Calculated properties

2H-tungsten disulphide (space group P63/mmc), C substitutional on W (C_W) by DFT-HSE06 -> highest stable charge state 0.00 e, lowest stable defect charge state -2 e
MgO (space group Fm-3m), C on Mg's site by DD-RSH-CAM -> highest stable charge state 2 e
silicon, K interstitial (K_i) by DFT-HSE06 (remark: a lower state may be missing; this method missed its lab check) -> highest stable charge state 1 e, lowest stable defect charge state 0.00 e
ZnTe (space group F-43m), Cr on Zn's site by r2SCAN+rVV10 with HSE06 band edges (remark: a further charge may be stable; this method missed its lab check) -> highest stable charge state 1 e, lowest stable defect charge state -1 e